Calculations on the (100) facet of chromic arsenate (CrAsO4) (space group Imma, no. 74) (O (out of 3 O) termination above CrAsO2, from the bulk band edges) with r2SCAN+U yield an ionization potential of 8.4 eV.

With HSE06, we obtain for the (101) surface of Zn2SiO4 (space group I-42m) (ending in O over Zn, from the bulk band edges) an ionization potential of 8.3 eV.

With HSE06, we obtain for the YAlCO (10-10) surface (space group P6_3mc, no. 186) (a half-occupied layer of Al2O2 termination above YC, from the bulk band edges) an ionization potential of 4.0 eV.

With HSE06, we obtain for the BaCaO2 (101) surface (space group Pnma, no. 62) (Ba termination above O and Ba, from the bulk band edges) an ionization potential of 3.1 eV.

Calculations on the CrWF6 (10-14) surface (space group R-3, no. 148) (F termination above F and CrWF2, from the bulk band edges) with HSE06 yield an ionization potential of 6.0 eV.

With HSE06, we obtain for the (001) surface of MoTe2 (space group Cmce) (ending in Te over Mo, pattern: 1 of 2 that end so, from the bulk band edges) an ionization potential of 5.2 eV. As measured, MoTe2 (P63/mmc) has an ionisation energy of 4.9 eV ((0001) face, photoemission).

With HSE06, we obtain for the (001) surface of Ag5Hg4P8Cl5 (space group C2/m) (ending in half a plane of Ag over 2 Cl, from the bulk band edges) an ionization potential of 6.8 eV.

With HSE06, we obtain for the (010) surface of Ba12FeSi3S20 (space group Pm) (ending in 2 Ba over 2 S, from the bulk band edges) an ionization potential of 3.8 eV.

Calculations on the (10-11) facet of thallium bismuth ditelluride (TlBiTe2) (space group R-3m, no. 166) (a half-occupied layer of Tl termination above Te, from the bulk band edges) with HSE06 yield an ionization potential of 4.7 eV.

Calculations on the Ag2CdGeTeSe3 (110) surface (space group Cm, no. 8) (a half-occupied layer of Se termination above Ag and Se, from the bulk band edges) with r2SCAN+rVV10 yield an ionization potential of 5.8 eV.

With r2SCAN, we obtain for the (010) facet of silver sesquioxide (Ag2O3) (space group Fdd2, no. 43) (O termination above Ag, from the bulk band edges) an ionization potential of 6.8 eV.

Calculations on the (20-1) facet of dibismuth trisulfate (Bi2(SO4)3) (space group C2/c, no. 15) (O termination above O and 2 O, from the bulk band edges) with HSE06 yield an ionization potential of 9.3 eV.

With HSE06, we obtain for the La2NiO3F2 (110) surface (space group Cccm, no. 66) (a half-occupied layer of Ni termination above F, from the bulk band edges) an ionization potential of 5.1 eV.

Calculations on the (010) surface of forsterite (Mg2SiO4) (space group Pnma) (ending in half a plane of Mg over O, from the bulk band edges) with r2SCAN yield an ionization potential of 7.0 eV.

With r2SCAN, we obtain for the Na6(PO4)2·H2O (110) surface (space group C2/c, no. 15) (a half-occupied layer of O termination above a half-occupied layer of O and H, from the bulk band edges) an ionization potential of 6.5 eV.

Calculations on the (10-11) facet of triberyllium dinitride (Be3N2) (space group P6_3/mmc, no. 194) (a half-occupied layer of N termination above 2 Be, from the bulk band edges) with HSE06 yield an ionization potential of 5.7 eV.